{"compound": "α-cristobalite SiO2(101) with 4.9 single silanols per nm²", "system": "Si atom (in C2H7Si; bonded to H and 2 C, and to O of the surface) of the adsorbed product of the step O-SiMe2(NMe2)* → O-SiHMe2* + MeN=CH2 (earlier: SiMe2(NMe2)2 binds at O-H and loses NMe2 as HNMe2), coverage 0.61 per nm²", "method": "r2SCAN ΔSCF on r2SCAN+rVV10 geometries", "remark": "not checked against measurements; the product may have lower forms", "Si 2p3/2 BE shift vs. Si bonded to 2 N and 2 C in Me2Si(NMe2)2(g) [eV]": 0.85, "initial-state part of the Si 2p3/2 shift (relative to Si bonded to 2 N and 2 C in gaseous SiMe2(NMe2)2) [eV]": 1.13, "final-state (screening) part of the Si 2p3/2 shift (relative to Si bonded to 2 N and 2 C in gaseous SiMe2(NMe2)2) [eV]": -0.28}